Calculated properties

Within r²SCAN+U, scaled to measurement, tetragonal calcium zinc fluoride (CaZnF4) (I41/a) is found to have a Mn²⁺ emission energy (r2SCAN+U) of 2.14 eV.
Within r²SCAN+U, scaled to measurement, spinel cadmium aluminate (Fd-3m) is found to have a Mn²⁺ emission energy (r2SCAN+U) of 2.47 eV.
monoclinic calcium aluminum oxide (Ca11Al14O32) (C2) was studied in r²SCAN+U, scaled to measurement, where its Mn²⁺ emission energy (r2SCAN+U) equals 2.08 eV.
trigonal H2Mg5O6 (P-3m1) was studied in r²SCAN+U, scaled to measurement, where its Mn²⁺ emission energy (r2SCAN+U) equals 1.70 eV.
Within r²SCAN+U, scaled to measurement, α-zinc metaphosphate is found to have a Mn²⁺ emission energy (r2SCAN+U) of 1.96 eV.
rhombohedral strontium gallium oxide (Sr3Ga2O6) (R-3c) was studied in r²SCAN+U, scaled to measurement, where its Mn²⁺ emission energy (r2SCAN+U) equals 2.17 eV.
Within r²SCAN+U, scaled to measurement, trigonal Ba3Ca4Mg3O24Si6Sr2 (P3) is found to have a Mn²⁺ emission energy (r2SCAN+U) of 1.88 eV.
monoclinic BMgNaO3 (C2/c) was studied in r²SCAN+U, scaled to measurement, where its Mn²⁺ emission energy (r2SCAN+U) equals 1.75 eV.